| formula | symmetry | case | functional | remark | result |
|---|---|---|---|---|---|
| In31OsTe16S32 | #8 | - | r²SCAN+rVV10 | - | E_f -0.57 eV/atom |
| V2Mo2C3 | #12 | dilute Zr impurity | r2SCAN | - | Zr solution energy E_sol -1.16 eV; solution enthalpy ΔH_sol of Zr at the solid solubility limit 0.64 eV; relaxation volume of the Zr solute 4.2 Å3 |
| La3MgBi5 | #193 | (30-34)-oriented surface | r²SCAN+rVV10 | - | work function φ 3.96 eV |
| Hf2SnSb3 | #115 | (110)-oriented surface | r²SCAN+rVV10 | - | surface formation energy 1.02 J/m² |
| In4SbAs3 | P-43m | - | PBEsol | - | computed VBM–CBM gap 0.00 eV |
| Mg6GeO8 | #225 | - | HSE06 | - | computed min. direct gap 6.18 eV; computed band gap with SOC 6.17 eV |
| CsGeVS5 | #2 | - | G0W0@r²SCAN (with r²SCAN's spin-orbit coupling added) | - | minimum vertical band gap from one-shot GW with spin-orbit coupling 1.93 eV; computed difference between the direct and fundamental band gaps (G0W0+SOC) 0.01 eV |
| Li4GaF7 | F-43m | - | HSE06 | - | computed min. direct gap 8.81 eV |
| SrCo2Al9 | #191 | - | r2SCAN | - | cell volume per atom 17.3 Å³/atom |
| Zr2Nb2C3 | C2/m | (31-1) surface | r2SCAN | on (31−1), next to Nb and Zr | dissociative chemisorption energy of H2O with fragments on neighbouring sites at the r²SCAN level -2.47 eV |
| FeTaTe3 | #11 | - | r²SCAN+rVV10 | - | net magnetic moment μ 0.00 Bohr magnetons per atom |
| tin tungstate | #52 | - | HSE06 with spin-orbit coupling where it matters, at 300 K | - | density of states effective mass for electrons m_de with the HSE06 hybrid functional 3.40 m_e |
| ScAsO3 | R3m | - | HSE06 | - | computed VBM–CBM gap 5.66 eV |
| dizirconium silicide | #140 | - | r2SCAN | - | elongation of the equilibrium crystal habit 1; flatness of the crystal's equilibrium form 1.056; weighted surface energy γ̄ (Wulff shape) 2.10 J/m²; formation energy of a 5 nm nanoparticle -0.509 eV/atom; particle sphericity from the Wulff construction 0.96 |
| Sb2SiSe4 | R-3m | - | the study of doping limits (r²SCAN+rVV10, against HSE06's band edges) | - | p-type doping limit above the VBM 1.04 eV |
| Cs2HgBr4 | Pnma | - | r2SCAN | - | E_f -1.45 eV/atom |